{"compound": "Ta3V5Mo4Os4", "space_group": "P-43m", "method": "OFR2", "remark": "doubtful: it includes the strain energy of another functional's geometry", "formation energy [eV/atom]": -0.33}
{"compound": "Nb2CoIr5", "space_group": "I4/mmm", "method": "hybrid DFT (HSE06)", "formation energy [eV/atom]": -0.59}
{"compound": "PtSn4", "space_group": "Ccce", "method": "DFT (r2SCAN)", "formation energy [eV/atom]": -0.22}
{"compound": "Ru6CuRhAl16", "space_group": "C2/m", "method": "vdW-DF-C09", "remark": "doubtful: it includes the strain energy of another functional's geometry", "formation energy [eV/atom]": -0.56}